Computed values

compound & space group & theory & atomic volume [Å³/atom] \\
\hline
monoclinic Mn3LiNaTe4 & Cm, #8 & PBEsol & 27.4 \\